{"compound": "AgPdS4", "space_group": "P2/c, No. 13", "system": "neutral antisite sulfur on the palladium sublattice (S_Pd), 24-atom simulation cell", "method": "HISS", "remark": "doubtful: the cell's symmetry or starting geometry may have kept it from a lower structure", "average DOS within approximately ±0.4 eV of the Fermi level [states/eV per atom]": 0.386}
{"compound": "VGeO4", "space_group": "I4_1md, No. 109", "system": "(110) slab, slab thickness = 4.4 Å", "method": "DFT (PBEsol)", "calculated bandgap energy [eV]": 0.00}
{"compound": "RbTlAu2I4", "space_group": "I222", "system": "(001) surface, 4.3 Å film", "method": "SCAN+rVV10", "electron affinity (EA) [eV]": 2.86}
{"compound": "Ni4CoFe2", "space_group": "I4/mmm, No. 139", "method": "AM05", "average DOS within approximately ±0.4 eV of the Fermi level [states/eV per atom]": 1.385, "degree of spin polarisation around EF [%]": -35.01, "largest local magnetic moment (spin contribution) [μ_B]": 2.380}
{"compound": "Ga2Ti6As", "space_group": "P-62m, No. 189", "system": "(10-10) slab, slab thickness = 6.0 Å", "method": "AM05", "remark": "doubtful: it includes the strain energy of another functional's geometry", "specific surface energy [J m-2]": 2.43}
{"compound": "FeV3Nb2", "space_group": "R-3m, No. 166", "system": "substitutional manganese on the iron site (Mn_Fe), sublattice concentration 1/4", "method": "revTPSS", "remark": "doubtful: it includes the strain energy of another functional's geometry", "substitutional energy [eV]": -0.22}
{"compound": "ZrTe2", "space_group": "R-3m, No. 166", "system": "2D sheet, thickness of 4 layers", "method": "DFT-LDA", "average DOS within approximately ±0.2 eV of the Fermi level [states/eV per atom]": 0.303}
{"compound": "chalcopyrite AlCuSe2", "system": "substitutional titanium on the copper site (Ti_Cu), sublattice concentration 1/10", "method": "DFT (r2SCAN)", "remark": "doubtful: the moment doesn't fit the electron count, so bands are partly filled on this k-mesh", "net spin magnetization integrated over the cell [μ_B]": 2.695, "largest local magnetic moment (spin contribution) [μ_B]": 1.727}
{"compound": "Cd3ZnBe4S2Te6", "space_group": "Fmm2, No. 42", "method": "DFT (r2SCAN)", "cell volume per atom [Å³ per atom]": 25.3}
{"compound": "PdNb2S6", "space_group": "C2/m, No. 12", "method": "r2SCAN+D3(BJ)", "average distance from Nb to its 7 nearest neighbors [angstrom]": 2.505}
{"compound": "IrV11", "space_group": "Immm, No. 71", "system": "(001) slab, slab thickness = 12.5 Å", "method": "DFT (r2SCAN)", "specific surface energy [J m-2]": 2.94}
{"compound": "Lu3YSi4", "space_group": "Cm, No. 8", "method": "r2SCAN+SOC", "cell volume per atom [Å³ per atom]": 20.3}
{"compound": "CaLiCl3", "space_group": "R3c, No. 161", "system": "substitutional strontium on the calcium site (Sr_Ca), sublattice concentration 1/6", "method": "DFT (r2SCAN)", "calculated largest energy gap near the Fermi level [eV]": 6.497, "calculated energy separation between the highest filled and lowest empty states [eV]": 6.497}
{"compound": "MnCo5", "space_group": "P4/mmm", "system": "(110) surface, 3.4 Å film", "method": "hybrid DFT (HSE06)", "average DOS within approximately ±0.2 eV of the Fermi level [states/eV per atom]": 0.182, "degree of spin polarisation around EF [%]": 19.04, "largest local magnetic moment (spin contribution) [μ_B]": 4.046}
{"compound": "CuIr", "space_group": "C2/m, No. 12", "system": "(010) slab, slab thickness = 8.0 Å", "method": "hybrid DFT (HSE06)", "calculated bandgap energy [eV]": 0.00}
{"compound": "Ga3Co4V", "system": "(100) slab, thickness ≈ 8 Å, indexed as {110} in the underlying cubic cell", "method": "DFT-LDA", "total magnetic moment per atom [μ_B/atom]": 0.00}